Computed values

(100)-oriented CaLa2Mg5 surface [I4/mmm, No. 139], 9.9 Å film / hybrid DFT (HSE06) (remark: doubtful: the cells may differ in a second way, such as a distortion that only some of them made, so their differences needn't come from the stated change) / electronic density of states near the Fermi level (within about 0.2 eV): 0.828 states/eV per atom
AsSnTe3 [R3m, No. 160], nanosheet, 3 layers / r2SCAN+rVV10 / electronic density of states near the Fermi level (within about 0.2 eV): 0.448 states/eV per atom
Ag2In3Sn2 [C2/m, No. 12] / r2SCAN+SOC (remark: doubtful) / electronic density of states near the Fermi level (within about 0.2 eV): 0.340 states/eV per atom
GaSn2Y6 [P-62m, No. 189] / hybrid DFT (HSE06) / electronic density of states near the Fermi level (within about 0.2 eV): 0.999 states/eV per atom
(001)-oriented Cu6PdPt5 surface [P2/m, No. 10], 19.5 Å film / r2SCAN+D3(BJ)-ATM / electronic density of states near the Fermi level (within about 0.2 eV): 0.834 states/eV per atom
(110)-oriented Co3Mn4Ni surface [P4/mmm, No. 123], 8.0 Å film / DFT (r2SCAN) / electronic density of states near the Fermi level (within about 0.2 eV): 0.513 states/eV per atom / maximum site-projected spin moment: 3.832 Bohr magnetons
(100)-oriented AlAu2BaGa surface [P4/nmm, No. 129], 4.6 Å film / HISS / electronic density of states near the Fermi level (within about 0.2 eV): 0.506 states/eV per atom
(010)-oriented As3Fe2Ti4 surface [Amm2, No. 38], 22.1 Å film / SOGGA (remark: doubtful) / electronic density of states near the Fermi level (within about 0.2 eV): 0.808 states/eV per atom / spin polarization P close to the Fermi level: -22.07 % / maximum site-projected spin moment: 2.584 Bohr magnetons
(11-20)-oriented BiO12Sc6 surface [R-3, No. 148], 9.4 Å film / r2SCAN+D3(BJ)-ATM / electronic density of states near the Fermi level (within about 0.2 eV): 0.604 states/eV per atom
YMnSiN [P4/nmm], (100) surface, 5.4 Å film / vdW-DF2 / electronic density of states near the Fermi level (within about 0.2 eV): 0.578 states/eV per atom / spin polarization P close to the Fermi level: -29.60 % / maximum site-projected spin moment: 2.248 Bohr magnetons
(100)-oriented MgNi5 surface [Cmmm, No. 65], 10.7 Å film / hybrid DFT (HSE06) (remark: doubtful: the run may have ended in a false, metastable or unconverged electronic or spin state) / electronic density of states near the Fermi level (within about 0.2 eV): 0.203 states/eV per atom / spin polarization P close to the Fermi level: 18.34 % / maximum site-projected spin moment: 1.025 Bohr magnetons
NbRu3 [I4/mmm] / optB88-vdW / electronic density of states near the Fermi level (within about 0.2 eV): 1.041 states/eV per atom / average band velocity magnitude at EF: 4.779 10⁵ m/s
BaCaAu2 [Fm-3m] / HSEsol / electronic density of states near the Fermi level (within about 0.2 eV): 0.526 states/eV per atom / average band velocity magnitude at EF: 6.756 10⁵ m/s
(110)-oriented GeNiRh2 surface [Fm-3m, No. 225], 4.2 Å film / SOGGA / electronic density of states near the Fermi level (within about 0.2 eV): 1.415 states/eV per atom / maximum site-projected spin moment: 0.826 Bohr magnetons
As2Cu2Sr, (100) surface slab, about 11 Å thick (on the ordered crystal's own axes), with Ni for the outermost Cu / HISS / electronic density of states near the Fermi level (within about 0.2 eV): 0.350 states/eV per atom
(11-20)-oriented GaLaPd2 surface [R-3m, No. 166], 6.6 Å film / DFT (r2SCAN) / electronic density of states near the Fermi level (within about 0.2 eV): 0.569 states/eV per atom
NiSSe [R-3m, No. 166] / OFR2 / electronic density of states near the Fermi level (within about 0.2 eV): 0.455 states/eV per atom
CoCu2Pt3 [Pmm2, No. 25] / DFT (r2SCAN) / electronic density of states near the Fermi level (within about 0.2 eV): 0.791 states/eV per atom / spin polarization P close to the Fermi level: -32.91 % / maximum site-projected spin moment: 2.179 Bohr magnetons
(100)-oriented Nb8TaTi2 surface [C2/m, No. 12], 11.6 Å film / BEEF-vdW / electronic density of states near the Fermi level (within about 0.2 eV): 1.477 states/eV per atom
In2Te, (100) surface slab, about 9 Å thick, with Tl for the outermost In / hybrid DFT (HSE06) / electronic density of states near the Fermi level (within about 0.2 eV): 0.330 states/eV per atom
(110)-oriented Al2CoTa surface [P4/mmm, No. 123], 12.0 Å film / DFT (PBEsol) / electronic density of states near the Fermi level (within about 0.2 eV): 0.491 states/eV per atom / spin polarization P close to the Fermi level: -11.30 % / maximum site-projected spin moment: 0.560 Bohr magnetons
vanadium dioxide (VO2), (110) surface slab, about 13 Å thick / DFT (PBEsol) / electronic density of states near the Fermi level (within about 0.2 eV): 0.371 states/eV per atom / spin polarization P close to the Fermi level: 86.76 % / maximum site-projected spin moment: 1.006 Bohr magnetons
(10-10)-oriented Al3Ge2La3Rh surface [P-62m, No. 189], 18.7 Å film / mBEEF / electronic density of states near the Fermi level (within about 0.2 eV): 0.435 states/eV per atom
(101)-oriented Ba3Mg2 surface [P4/mmm, No. 123], 8.4 Å film / HSE03 / electronic density of states near the Fermi level (within about 0.2 eV): 1.179 states/eV per atom